DFT results

Compound & Space group & Case & experiment & Method & Static k value \\
\hline
NbLu3O7 & Pnma & - & - & r2SCAN & 25 \\
CdK2H4 & I4/mmm & cell parameters taken from K2MgH4 & - & PBEsol & 12 \\
InLiTe2 & I-42d & cell parameters taken from LiGaTe2 & unstrained InLiTe2 (tetragonal, I-42d): static permittivity = 7.9 & PBEsol & 10 \\
ZrHf3O8 & P-4m2 & (110) plane strained biaxially by -3%, remaining dimensions unchanged & - & PBEsol & 29 \\
ZnMg2O3 & I4/mmm & -1% (100) biaxial strain & - & PBEsol & 13 \\
TaAg2LiSe4 & P-42m & - & - & PBEsol & 5 \\
Mg3CdF8 & Cmmm & -1.5% biaxial strain in the (100) plane & - & PBEsol & 6 \\
rock-salt KBr & - & uniaxial strain ε = +1.5% along [111] & unstrained KBr (Fm-3m): static permittivity = 4.8 & PBEsol & 5 \\
thortveitite-type In2Si2O7 & - & uniaxial strain ε = +2% along [001] & - & PBEsol & 9 \\
PtGeO & Pca2_1 & - & - & PBEsol & 24 \\
Mg2CdZnO4 & Pm & -0.8% uniaxial strain along [100] & - & PBEsol & 8 \\
ferruccite (NaBF4) & Cmcm & +2.4% [001] uniaxial strain, lateral dimensions fixed & - & PBEsol & 5 \\